Calculated properties

With r²SCAN+rVV10, we obtain for the reaction Zr* + PEt3(g) → Zr(PEt3)* at a top Zr atom (originally bonded to 6 F) on (100) crystal plane of beta-phase ZrF4, as a surface (surface unit cell of 1.54 nm²) (remark: not checked against measurements) a ligand uptake energy (negative = exothermic) of -1.90 eV.

Calculations on the reaction Ga(OiPr)* + Cl* + iPrOH(g) → Ga(OiPr)2* + HCl(g) at a top Ga atom (originally bonded to 3 N and 2 Cl) on GaN(0001), with three Cl for every four top Ga atoms (1.05 nm² cell) with RPBE//r²SCAN+rVV10 (remark: not checked against measurements; a state may be metastable; the polar slab has an unscreened field) yield a ligand uptake energy (negative = exothermic) of 1.69 eV.

With r²SCAN+rVV10, we obtain for the reaction Al* + F* + NH3(g) → Al(NH2)* + HF(g) at the added Al atom (originally bonded to 5 F) on α-AlF3(01-12) with one extra AlF3 formula unit (surface unit cell of 1.92 nm²) (remark: not checked against measurements) a ligand uptake energy (negative = exothermic) of 0.37 eV.

Calculations on the reaction Ca* + F* + C2H6(g) → Ca(C2H5)* + HF(g) at a top Ca atom (originally bonded to 7 F) on (111) CaF2 (surface unit cell of 1.52 nm²) with rev-vdW-DF2//r²SCAN+rVV10 (remark: not checked against measurements) yield a ligand uptake energy (negative = exothermic) of 3.30 eV.

With r²SCAN+rVV10, we obtain for the reaction Ga* + F* + iPrOH(g) → Ga(OiPr)* + HF(g) at a top Ga atom (originally bonded to 5 F) on 5-fold site on the GaF3(01-12) surface (surface unit cell of 2.01 nm²) (remark: not checked against measurements) a ligand uptake energy (negative = exothermic) of -0.31 eV.

With rev-vdW-DF2//r²SCAN+rVV10, we obtain for the reaction HfI* + F* + HI(g) → HfI2* + HF(g) at a top Hf atom (originally bonded to 6 F) on non-crystalline HfOF2 (surface unit cell of 1.39 nm²) (remark: not checked against measurements; a state may be metastable; one site of one small amorphous model) a ligand uptake energy (negative = exothermic) of 0.56 eV.

With RPBE//r²SCAN+rVV10, we obtain for the reaction Sn(SCH3)2* + CH3SH(g) → Sn(SCH3)3* + H* (on O) at a top Sn atom (originally bonded to 5 O) on (110)-oriented rutile SnO2 with a bare surface (surface unit cell of 1.29 nm²) (remark: not checked against measurements; a state may be metastable; sensitive to the slab's thickness) a ligand uptake energy (negative = exothermic) of -0.46 eV.

Calculations on the reaction La(tfac)* + F* + Htfac(g) → La(tfac)2* + HF(g) (tfac = trifluoroacetylacetonate) at a top La atom (originally bonded to 9 F) on (0001) LaF3 (surface unit cell of 1.33 nm²) with RPBE//r²SCAN+rVV10 (remark: not checked against measurements; a state may be metastable) yield a ligand uptake energy (negative = exothermic) of 1.00 eV.

With rev-vdW-DF2//r²SCAN+rVV10, we obtain for the reaction Hf(NMe2)3* + F* + HNMe2(g) → Hf(NMe2)4* + HF(g) at a top Hf atom (originally bonded to 6 F) on non-crystalline HfF4 (surface unit cell of 1.39 nm²) (remark: not checked against measurements; a state may be metastable; one site of one small amorphous model) a ligand uptake energy (negative = exothermic) of 1.68 eV.

Calculations on the reaction In(OiPr)* + F* + iPrOH(g) → In(OiPr)2* + HF(g) at a top In atom (originally bonded to 6 F) on (01-12) InF3 (surface unit cell of 1.17 nm²) with r²SCAN+rVV10 (remark: not checked against measurements; a state may be metastable) yield a ligand uptake energy (negative = exothermic) of 0.26 eV.

Calculations on the reaction Sc(OiPr)* + F* + iPrOH(g) → Sc(OiPr)2* + HF(g) at a top Sc atom (originally bonded to 5 F) on 5-fold site on the ScF3(100) surface (surface unit cell of 1.62 nm²) with HSE06-D3(BJ)//r²SCAN+rVV10 (remark: not checked against measurements; a state may be metastable; includes a rearrangement of the surface) yield a ligand uptake energy (negative = exothermic) of 0.51 eV.

With HSE06-D3(BJ)//r²SCAN+rVV10, we obtain for the reaction Sn(HCOO)2* + F* + HCOOH(g) → Sn(HCOO)3* + HF(g) at a top Sn atom (originally bonded to 6 F) on SnF4(001) (1.65 nm² cell) (remark: not checked against measurements) a ligand uptake energy (negative = exothermic) of 0.05 eV.

With ωB97M-V//r²SCAN+rVV10, we obtain for the reaction Hf(NH2)2* + F* + NH3(g) → Hf(NH2)3* + HF(g) at a top Hf atom (originally bonded to 6 F; already out on the surface, 6.3 Å from its lattice site) on m-HfO2(-111) fluorinated to 18.3 F per nm² (1.31 nm² supercell with the surface rebuilt) (remark: not checked against measurements; the surface has many rebuilt forms, and lower ones may exist; the surface is metastable, as it has a lower form) a ligand uptake energy (negative = exothermic) of 0.62 eV.

With rev-vdW-DF2//r²SCAN+rVV10, we obtain for the reaction Hf(hfac)2* + F* + Hhfac(g) → Hf(hfac)3* + HF(g) at a top Hf atom (originally bonded to 6 F) on HfF4(-111) (1.78 nm² cell) (remark: not checked against measurements; a state may be metastable) a ligand uptake energy (negative = exothermic) of 0.64 eV.

Calculations on the reaction AlCl3* + CH3CN(g) → AlCl3(CH3CN)* at a top Al atom (originally bonded to 3 O) on clean α-Al2O3(0001) (surface unit cell of 1.37 nm²) with ωB97M-V//r²SCAN+rVV10 (remark: not checked against measurements; a state may be metastable) yield a ligand uptake energy (negative = exothermic) of 1.48 eV.

With RPBE//r²SCAN+rVV10, we obtain for the reaction Fe(hfac)2* + Hhfac(g) → Fe(hfac)3* + H* (on O) at a top Fe atom (originally bonded to 5 O) on clean α-Fe2O3(01-12) (surface unit cell of 1.35 nm²) (remark: not checked against measurements; a state may be metastable; crowded by its periodic images) a ligand uptake energy (negative = exothermic) of 0.34 eV.